| Crystal | Symmetry | Method | Result |
|---|---|---|---|
| WIrNi2Ge2 | P4mm | PET-OMat-S (machine-learned potential) | shear modulus (Hill average) 60.23 GPa; Young's modulus (Hill average) 164.7 GPa; elastic constant C11 245.7 GPa; elastic constant C12 184.9 GPa; elastic constant C13 173.2 GPa; elastic constant C33 320.6 GPa |
| Ca4ZnSn2 | R-3m | PET-OMat-S (machine-learned potential) | shear modulus (Hill average) 23.09 GPa; Young's modulus (Hill average) 55.74 GPa; elastic constant C11 63.33 GPa; elastic constant C12 16.25 GPa; elastic constant C13 16.16 GPa; elastic constant C33 61.66 GPa |
| Rb2MgZnF6 | Fm-3m | PET-MAD-S 1.6 (machine-learned potential) | shear modulus (Hill average) 44.45 GPa; Young's modulus (Hill average) 111.7 GPa; elastic constant C11 128.9 GPa; elastic constant C12 49.98 GPa; elastic constant C44 48.14 GPa; Poisson's ratio (Hill average) 0.256 |
| RbCdInCl$_{6}$ | P312 | PET-MAD-S 1.6+D3(BJ) (machine-learned potential) | shear modulus (Hill average) 7.15 GPa; Young's modulus (Hill average) 18.95 GPa; elastic constant C11 37.91 GPa; elastic constant C12 20.22 GPa; elastic constant C13 13.72 GPa; elastic constant C33 15.58 GPa |
| Mg4HfAg5 | P4/mmm | PET-OMat-S (machine-learned potential) | shear modulus (Hill average) 27.95 GPa; Young's modulus (Hill average) 74.03 GPa; elastic constant C11 86.76 GPa; elastic constant C12 64.12 GPa; elastic constant C13 60.99 GPa; elastic constant C33 86.41 GPa |
| Ti$_{2}$Si$_{2}$O$_{7}$ | C2/m | MACE-MPA-0 (machine-learned potential) | shear modulus (Hill average) 45.79 GPa; Young's modulus (Hill average) 125.3 GPa; Poisson's ratio (Hill average) 0.369; longitudinal speed of sound in a polycrystal 7.897 km/s; transverse speed of sound in a polycrystal 3.602 km/s; elastic Debye temperature 538.9 K |
| Sc$_{5}$Co | C2/m | PET-OMat-S (machine-learned potential) | shear modulus (Hill average) 29.72 GPa; Young's modulus (Hill average) 76.01 GPa; Poisson's ratio (Hill average) 0.279; longitudinal speed of sound in a polycrystal 5.164 km/s; transverse speed of sound in a polycrystal 2.860 km/s; elastic Debye temperature 340.5 K |
| Hf$_{4}$AlC$_{3}$ | P6$_{3}$/mmc | PET-OMAD-S (machine-learned potential) | shear modulus (Hill average) 111.1 GPa; Young's modulus (Hill average) 270.5 GPa; elastic constant C11 320.2 GPa; elastic constant C12 91.25 GPa; elastic constant C13 88.14 GPa; elastic constant C33 266.4 GPa |
| L12 ZrIr3 | Pm-3m | SevenNet-l3i5 (machine-learned potential) | shear modulus (Hill average) 103.5 GPa; Young's modulus (Hill average) 275.6 GPa; elastic constant C11 381.9 GPa; elastic constant C12 218.8 GPa; elastic constant C44 121.3 GPa; Poisson's ratio (Hill average) 0.332 |
| HgScMg$_2$ | I4/mmm, no. 139 | PET-OMat-S (machine-learned potential) | shear modulus (Hill average) 25.13 GPa; Young's modulus (Hill average) 64.92 GPa; elastic constant C11 103.9 GPa; elastic constant C12 15.88 GPa; elastic constant C13 43.37 GPa; elastic constant C33 59.43 GPa |
| NbSb | P2$_{1}$3 | PET-OMat-S (machine-learned potential) | shear modulus (Hill average) 56.12 GPa; Young's modulus (Hill average) 147.4 GPa; elastic constant C11 194.0 GPa; elastic constant C12 100.3 GPa; elastic constant C44 63.33 GPa; Poisson's ratio (Hill average) 0.313 |
| Sr3Ga2O6 | R-3c | r2SCAN meta-GGA | shear modulus (Hill average) 28.68 GPa; Young's modulus (Hill average) 76.35 GPa; elastic constant C11 149.2 GPa; elastic constant C12 86.20 GPa; elastic constant C13 35.40 GPa |